DFT results

| formula | space group | theory | enthalpy of formation [eV/atom] |
|---|---|---|---|
| Be1 O4 P1 Rb1 | Pna2_1, no. 33 | r2SCAN meta-GGA | -2.70 |
| Au2 Ga2 Hg1 | P6_3/mmc, no. 194 | r2SCAN meta-GGA | -0.13 |
| B2 Er2 K2 O10 Se1 | P2_1/c, no. 14 | r2SCAN meta-GGA | -2.52 |
| Bi3 Ga1 S6 | Cmc2_1, no. 36 | HSE06 hybrid DFT | -0.43 |
| Co5 Ni3 | Cmmm, no. 65 | r2SCAN meta-GGA | 0.00 |
| ordered InSb0.75As0.25 | I-42m, no. 121 | r2SCAN+rVV10 | -0.23 |
| Ca1 F7 Rb1 Zr1 | Cmcm, no. 63 | r2SCAN meta-GGA | -3.96 |
| RbMo3Br7 | Cc | r2SCAN+U+rVV10 | -0.77 |
| ordered In0.5Al0.5Bi | I-42d, no. 122 | r2SCAN meta-GGA | -0.04 |
| ordered In0.75Al0.25P | I-42m, no. 121 | HSE06 hybrid DFT | -0.43 |
| Ce1 Fe2 Ga8 | Pbam, no. 55 | r2SCAN meta-GGA | -0.29 |
| Al1 Li4 Sr1 | P6/mmm, no. 191 | r2SCAN meta-GGA | -0.05 |
| Bi1 Li2 Ni3 O8 | R-3, no. 148 | r2SCAN+U | -1.28 |
| weberite-type Sm3TaO7 | C222_1, no. 20 | r2SCAN+rVV10 | -3.71 |
| S1 Sb4 Sc5 | C2/m, no. 12 | r2SCAN meta-GGA | -1.28 |
| HfZnAl2 | P4/mmm | r2SCAN meta-GGA | -0.42 |